Sr4Cu4BiSb3 in Imm2 | DFT (r2SCAN) | mean separation ⟨d⟩ between antimony and its 3 closest neighbors 2.607 Å
monoclinic Bi₇SbS₁₂ in Pm, #6 | HSE06+D3 | mean separation ⟨d⟩ between antimony and its 3 closest neighbors 2.579 Å | mean separation ⟨d⟩ between bismuth and its 3 closest neighbors 2.664 Å